We ran r2SCAN on the H interstitial at Si3N4/polar Al0.25Ga0.75N interfaces (N-face Al0.25Ga0.75N(000-1)/a-Si3N4 interface 2, 0.1 Å inside the Si3N4, first shell of 1 N for defect charge +1 and 1 Si for -1) (remark: one site in one model; shallow levels aren't counted) and found that its stable charge across the gap of Al0.25Ga0.75N is 1 e.